tetragonal Mg7Au2Sn [I4/mmm]; DFT (r2SCAN); principal component of the electric field gradient at the tin site: -2.39 ×10²¹ V/m²; η of the EFG at Sn: 0.00